First-principles data

compound  space group  case  theory  remark  result
Ru3Cu2Al5  P2/m, no. 10  -  PET-OMat-S (machine-learned potential)  -  Voigt–Reuss–Hill shear modulus 90.35 GPa; isotropic Young's modulus in the Voigt–Reuss–Hill (VRH) scheme 228.5 GPa; ω_max(Γ) of the simulation cell 401.7 cm-1; Hill-averaged Poisson ratio 0.265; polycrystalline longitudinal sound velocity 6.352 km/s; vt (polycrystal) 3.594 km/s
Cs3RbSc4S8  R3m, no. 160  -  GGA-PBEsol  -  static dielectric constant κ 15.1
Mg4La4Zn3CdIn4  P-43m, no. 215  -  HSE  doubtful: the k-mesh, or the interpolation on it, may be too coarse  mixing enthalpy with respect to F-43m MgLaZnIn and F-43m MgLaCdIn 0.282 meV atom⁻¹
YSc2Al6  P6/mmm  (10-10) surface, 6.7 Å film  HSE12s  -  work function φ 4.44 eV